| Crystal | System | Theory | Remark | Result |
|---|---|---|---|---|
| low-density amorphous structure of InGaZnO4 at 5.24 grams per cubic centimetre | 96 O atoms, pristine, quenched model 4 | r2SCAN | not checked against measurements; a learned potential made the glass | site-averaged O 1s binding energy shift ΔE_B without final-state effects for the 15 atoms with a first coordination shell of 2 Ga and 1 Zn, relative to the overall O average 0.04 eV; site-averaged O 1s binding energy shift ΔE_B without final-state effects for the 3 atoms with a first coordination shell of 1 Ga and 2 Zn, relative to the overall O average -0.10 eV; site-averaged O 1s binding energy shift ΔE_B without final-state effects for the 3 atoms with a first coordination shell of 1 Ga and 3 Zn, relative to the overall O average 0.20 eV; site-averaged O 1s binding energy shift ΔE_B without final-state effects for the 16 atoms with a first coordination shell of 2 In and 1 Ga, relative to the overall O average -0.14 eV; average initial-state O 1s binding energy shift of the 5 atoms coordinated by 2 In, 1 Ga and 1 Zn relative to the overall O average 0.16 eV; site-averaged O 1s binding energy shift ΔE_B without final-state effects for the 5 atoms with a first coordination shell of 2 In and 1 Zn, relative to the overall O average -0.09 eV |
| amorphous oxide with a metal composition of In:Ga:Zn = 4:2:3 | 11 non-hydroxyl O atoms (those within 4 Å of the defect) at interstitial H (charge -1; as a hydroxyl; nearest metals Ga at 2.3 Å, Zn at 2.5 Å, Zn at 2.5 Å, Zn at 2.5 Å and Ga at 2.6 Å) | r2SCAN | not checked against measurements; a learned potential made the glass; it may ionize in a larger cell; metals trap two of the electrons, and in HSE06 such forms are almost never as stable as charge +1; without the cell's charged background, about 0.2 eV higher per unit of positive charge | initial-state contribution to the mean oxygen 1s binding-energy shift from the same atoms in the absence of the defect -0.03 eV |
| amorphous oxide with a metal composition of In:Ga:Zn = 2:2:1 | 15 non-hydroxyl O atoms (those within 4 Å of the defect) at interstitial H (charge -1; as a hydroxyl; nearest metals Zn at 2.3 Å, Ga at 2.4 Å, Ga at 2.4 Å, In at 2.8 Å and In at 2.9 Å) | r2SCAN | not checked against measurements; a learned potential made the glass; it may ionize in a larger cell; metals trap two of the electrons, and in HSE06 such forms are almost never as stable as charge +1; without the cell's charged background, about 0.2 eV higher per unit of positive charge | initial-state contribution to the mean oxygen 1s binding-energy shift from the same atoms in the absence of the defect -0.25 eV |
| amorphous oxide with a metal composition of In:Ga:Zn = 3:1:2 | 11 O atoms (those within 4 Å of the defect) at an O vacancy holding one H (charge +1; as H on metal; the missing O was bonded to 2 In, 1 Ga and 1 Zn; nearest metals Zn at 2.0 Å, In at 2.1 Å, Ga at 2.3 Å, In at 2.5 Å and Zn at 3.2 Å) | r2SCAN | not checked against measurements; a learned potential made the glass; without the cell's charged background, about 0.2 eV higher per unit of positive charge | initial-state contribution to the mean oxygen 1s binding-energy shift from the same atoms in the absence of the defect 0.23 eV |